compound; space group; case; functional; remark; result
C1 N2 Zn1; C2; As-for-N substitution (AsN), 1 in 16; DFT-HSE06; -; substitution energy 2.24 eV
intermetallic Au2In2SnBi; R3m; (11-20) slab, 4.6 Å film; HSEsol; -; theoretical band gap 0.00 eV
intermetallic Zr3Fe2Cu; P4/mmm; (101) slab, 8.9 Å film; WC; -; density of states within about 0.2 eV of the Fermi level 0.927 states/eV per atom
Yb2SnGe2 (ytterbium tin germanide); P4/mbm; Al-for-Ge substitution (AlGe), 1 in 12; DFT-HSE06; doubtful: it includes the strain energy of another functional's geometry; substitution energy 0.56 eV
ordered YSc1.5Al0.5N3; Pm; neutral Y vacancy (VY) (site 1 of 2), 24-atom cell, from the pure elements; DFT-r2SCAN; -; formation energy 8.86 eV
Cu2ZnO4 (copper zinc oxide); R3m; Au-for-Zn substitution (AuZn) (6-fold site), 1 in 4; SOGGA; doubtful: it includes the strain energy of another functional's geometry; substitution energy 3.01 eV
SrBiO2Br; P21/m; (010) surface, 6.4 Å film; DFT-HSE06; doubtful: the cell's symmetry or starting geometry may have kept it from a lower structure; surface energy 0.47 J/m2
BaVNiAs2; I-4m2; -; DFT-PBEsol; -; "density of states within about 0.4 eV of the Fermi level 0.571 states/eV per atom; spin polarisation near the Fermi level 39.95 %; largest spin moment on one atom 1.108 μB"
InGa3Al2P6 (indium gallium aluminum phosphide); C222; -; DFT-r2SCAN; -; "lattice constant a 5.545 Å; lattice constant b 16.59 Å; lattice constant c 5.531 Å"
CoCl3 (cobalt chloride); C2/m; atomically thin sheet, 2 layers; DFT-HSE06; -; electron affinity 4.83 eV
TiPd5Si (titanium palladium silicide); P4/mmm; -; HISS; -; density of states within about 0.4 eV of the Fermi level 0.340 states/eV per atom
ordered Sr0.5Ca0.5Si2; I-4m2; (100) slab, 6.5 Å film; HSE03+SOC; doubtful: it includes the strain energy of another functional's geometry; surface energy 0.84 J/m2
AlB2-type HfB2; -; -; PBEsol+SOC; -; density of states within about 0.4 eV of the Fermi level 0.097 states/eV per atom
ScZr4N5; I4/m; (110) surface, 20.3 Å film; r²SCAN+SOC; -; work function 2.17 eV
Zr2TiV3N8 (zirconium titanium vanadium nitride); Cm; -; DFT-HSE06; -; density of states within about 0.4 eV of the Fermi level 0.094 states/eV per atom
intermetallic YScIrNi; F-43m; (110) slab, 11.6 Å film; DFT-r2SCAN; -; density of states within about 0.2 eV of the Fermi level 0.551 states/eV per atom
Hf2WIrO8; Cmmm; neutral O interstitial, 24-atom cell; r²SCAN+D3(BJ); -; "net spin moment of the cell 0.000 μB; largest spin moment on one atom 0.000 μB"
Hf1 S4 Sb1; -; F-for-S substitution (FS) (next to 2 Hf and 1 Sb) in a sheet, 1 in 24; r²SCAN+SOC; doubtful; work function 5.95 eV
intermetallic AgSn; I4/m; (110) slab, 7.5 Å film; mTASK; -; theoretical band gap 0.00 eV
Ge1 I2; P63mc; atomically thin sheet, 1 layer; rev-vdW-DF2; -; cleavage energy 0.20 J/m2
intermetallic MnCuGa; P-62m; (10-10) slab, 20.1 Å film; r²SCAN+rVV10; -; "density of states within about 0.2 eV of the Fermi level 0.462 states/eV per atom; spin polarisation near the Fermi level -33.37 %; largest spin moment on one atom 4.093 μB"
ilmenite-type CuVO3; R-3; P-for-vanadium substitution (P_V), 1 in 8; DFT-r2SCAN; -; "lattice constant a 4.898 Å; lattice constant c 14.08 Å; mean distance from the doped site to its 3 nearest neighbours 1.655 Å; change in volume per atom -1.102 %"
intermetallic MnFe2Co3Ni6; P2/m; neutral antisite Fe on the Co sublattice (FeCo) (next to 2 Co, 2 Fe, 2 Mn and 6 Ni), 24-atom cell, from the pure elements; SevenNet-0 (machine-learned potential); -; formation energy 0.10 eV
C1 Ge3 Si1; Cm; P-for-C substitution (PC) (next to 3 Ge and 1 Si), 1 in 6; DFT-HSE06; -; substitution energy -1.27 eV
B3 N1 Ti3; Cmcm; (001) slab, 7.5 Å film; r²SCAN+D3(BJ)-ATM; -; theoretical band gap 0.00 eV
ScZrP2 (scandium zirconium phosphide); P4/mmm; (110) slab, 5.2 Å film; DFT-PBEsol; -; surface energy 0.94 J/m2
ordered BaSe0.5Te0.5; P4/mmm; -; DFT-HSE06; -; theoretical band gap 2.49 eV
intermetallic Nb3W4; R-3m; neutral antisite W on the Nb sublattice (WNb) (next to 4 Nb and 4 W), 28-atom cell, W-rich; DFT-r2SCAN; -; formation energy -0.16 eV
UFe3B2 (uranium iron boride); P6/mmm; neutral Fe vacancy (VFe), 36-atom cell, from the pure elements; DFT (LDA); doubtful: it includes the strain energy of another functional's geometry; formation energy 2.50 eV
BaSr3Bi2S (barium strontium bismuth sulfide); I4mm; -; DFT-r2SCAN; -; formation energy -1.48 eV/atom
intermetallic Ba3Mg2In7; C2/m; neutral In vacancy (VIn) (6-fold site), 36-atom cell; vdW-DF; -; density of states within about 0.4 eV of the Fermi level 0.488 states/eV per atom
intermetallic Zr4NiAg; P4/mcc; (101) slab, 4.1 Å film; PET-OMat-S (machine-learned potential); -; surface energy 1.50 J/m2